First-principles data

Q: What does PBEsol give for ordered Bi2AsTe0.5Se1.5 (Cm, monoclinic)?
A: The bulk modulus K is 36 GPa.

Task: estimate the PBEsol result for K2RbBiF6 (R3, rhombohedral).
Answer: bulk modulus K 26 GPa

Q: What does MACE-MPA-0 (machine-learned potential) give for Hf2NbV5S12 (P1, triclinic)?
A: The bulk modulus K is 49 GPa.

Task: estimate the PET-MAD-S 1.6 (machine-learned potential) result for TiTa4NbC6 (P3m1).
Answer: bulk modulus K 247 GPa

Q: What does MACE-MPA-0 (machine-learned potential) give for Nb4Ir4Ga2BiSb (I-4, tetragonal)?
A: The bulk modulus K is 159 GPa.

Q: What does PBEsol give for SrSb3 (C2/m, monoclinic)?
A: The bulk modulus K is 34 GPa.

Q: What does PBEsol give for K3Cu3As2 (R-3m, rhombohedral)?
A: The bulk modulus K is 28 GPa.

Task: estimate the PBEsol result for Ta2NbAl9 (Fmmm).
Answer: bulk modulus K 137 GPa

Task: estimate the PET-OMAD-S (machine-learned potential) result for MgZn3Se2Te2 (Cm).
Answer: bulk modulus K 50 GPa

Q: What does MACE-MPA-0 (machine-learned potential) give for Ti6Ga2O (P-3m1, trigonal) (remark: doubtful: the cell is unstable against strain in DFT)?
A: The bulk modulus K is 146 GPa.

Q: What does PET-OMAD-S (machine-learned potential) give for CaZn5O6 (C222, orthorhombic)?
A: The bulk modulus K is 129 GPa.

Q: What does PBEsol give for Ta2CuRuNi2Ga2 (C222, orthorhombic)?
A: The bulk modulus K is 211 GPa.